r²SCAN gives Os₄NiHf₅ [P4/mmm] an energy of formation of -0.69 eV/atom.
r²SCAN gives RbBiIn2O6 [R-3] an energy of formation of -1.52 eV/atom.
r2SCAN+U gives FeCo₃K₄O₈ [P4mm] a net moment of 0.06 μB/atom.
r2SCAN+U predicts that Cr₂MnO₈ [P-1] has a density of 3.19 g/cm³ and an energy above competing phases of 47 meV/atom.
HSE predicts that Mo₂NiO₆ [P2₁2₁2] has a net moment of 0.00 μB/atom.
GGA-PBE predicts that NaBeB6 [R-3m] has a net moment of 0.00 μB/atom.
r2SCAN+rVV10 predicts that AgMn₂AsSe [Cm] has a volume of 21.6 Å³/atom.
r²SCAN predicts that delafossite AgAlO2 [R-3m] has a net moment of 0.00 μB/atom.
GGA-PBE predicts that VBa₃O₅ [I4/mcm] has an energy of formation of -2.67 eV/atom.
r2SCAN+rVV10 gives Mg8O7(OH)2 [R-3m] a bulk modulus of 125 GPa.
r²SCAN gives RhLaTe [P6₃/mmc] a volume of 24.6 Å³/atom.
r²SCAN predicts that TiZnCu₂S₄ [I-42m] has a density of 4.06 g/cm³, an energy above competing phases of 37 meV/atom and a cohesive energy of 4.12 eV/atom.
r²SCAN gives InMnY [Amm2] (remark: the magnetic order is undecided) a largest atomic moment of 4.20 μB, a magnetisation of 0.16 T, a size of the spin polarisation at Fermi level of 31 % and a lead of parallel spins over the best other order of -141 meV per magnetic atom.
r2SCAN+rVV10 predicts that CaBeSi [P63/mmc] has a shear modulus of 58.4 GPa and a Young's modulus of 136 GPa.
HSE predicts that CaO₆H₄ [P-1] has a theoretical band gap of 5.08 eV.
r²SCAN gives MnCrLiGe [F-43m] a density of 5.63 g/cm³, a cohesive energy of 3.23 eV/atom and a states at Fermi level of 0.348 per eV per atom.
PBEsol, at 300 K with vibrations predicts that Pt₃La₂Ge₅ [Ibam] has a volume at 300 K with vibrations by PBEsol of 19.40 Å³ per atom.
r2SCANh predicts that Mg₈RbSe₈Br [Amm2] has a net moment of 0.00 μB/atom.
HSE predicts that Al₃NaCs₂F₁₂ [R-3m] has a theoretical least direct gap of 9.48 eV.
GGA-PBE predicts that Ga₃Zn₂Ni₈Ge₃ [R3] has a density of 8.39 g/cm³, an energy above competing phases of 3 meV/atom, a cohesive energy of 4.03 eV/atom and a states at Fermi level of 0.19 per eV per atom.
the RPA on formation and cohesion (on PBEsol's orbitals) predicts that Be₃As₂ [I-42d] has a cohesive energy by the RPA of 3.24 eV per atom.
r2SCAN+rVV10 predicts that Cs6Fe4O7Te2 [P-3m1] has a net moment of 0.00 μB/atom.
GGA-PBEsol gives TiHg₂I₆ [P-1] (compare: mixture) a volume in PBEsol of 35.67 Å³ per atom and a formation energy in PBEsol of -0.458 eV per atom.
PET-MAD predicts that tetragonal VLaO₄ [I4₁/amd] (temperature: 1200) has a mean linear thermal expansion from 300 K to 1200 K in dynamics under a universal potential of 5.3 10⁻⁶/K and a largest less least expansion among the cell's axes, from 300 K to 1200 K, in dynamics under a universal potential of 6.1 10⁻⁶/K.